DFT results

Within one-shot HSE06 on r²SCAN+rVV10 orbitals and geometries, a free-standing (-111) film of 5 cation layers cut from monoclinic (P21/c) HfO2 (in-plane lattice relaxed, with areas as cut, bare) (remark: not checked against measurements; the k-mesh can miss a band edge) is found to have a VBM depth below the mean vacuum level of the two faces of 7.65 eV, an EA (average of both surfaces) of 2.25 eV and a calculated bandgap energy (counting any surface states) of 5.4 eV.

a free-standing (001) film of 2 cation layers cut from polar orthorhombic (Pca21) ZrO2 (polar axis c, bare, faces named by its polarization as cut) was studied in HSE06 on r²SCAN+rVV10 geometries (remark: not checked against measurements; the film left that phase as it relaxed, and what it became depends on the search; the k-mesh can miss a band edge), where its ionisation energy of the positively polarised face equals 8.19 eV, its ionization energy of the negative polar surface equals 8.19 eV, its χ (P⁺ surface) equals 2.69 eV, its Eea (negatively polarised face) equals 2.69 eV and its calculated bandgap energy (counting any surface states) equals 5.5 eV.

a freestanding (010)-oriented Hf0.5Zr0.5O2 thin film 6 cation layers thick, cut from the ferroelectric orthorhombic Pca2_1 phase (polar axis c, Hf and Zr in alternate planes, with 1 × (O replaced by NH) on each face per 27 Å² cell) was studied in one-shot HSE06 on r²SCAN+rVV10 orbitals and geometries (remark: this method missed its lab check; sensitive to the arrangement of H; the k-mesh can miss a band edge), where its ionization energy (IE) from the bulk VBM to the higher of the two faces' vacuum levels equals 7.65 eV and its ionisation energy from the bulk band edge (face with the lower vacuum level) equals 7.62 eV.